DFT results

Compound & Case & Functional & Result \\
\hline
Si substituting for Ni at the Σ3 (111)[1-10] symmetric tilt grain boundary in CsCl-type NiAl & 7.04 solute atoms per nm² & r2SCAN & smallest distance between an silicon atom and any nickel atom 2.30 Å; smallest distance between an silicon atom and any aluminum atom 2.68 Å; Bader charge qB of the Si impurity -0.70 e; change in grain boundary normal expansion with respect to the clean boundary 0.57 Å \\
Si on the Ni site at the (110) twin boundary in MnP-type NiSi & solute coverage 2.94 atoms/nm² & r2SCAN & smallest distance between an silicon atom and any nickel atom 2.35 Å; d_min(Si-Si) 2.42 Å; Bader charge qB of the Si impurity 0.04 e; change in grain boundary normal expansion with respect to the clean boundary 0.12 Å \\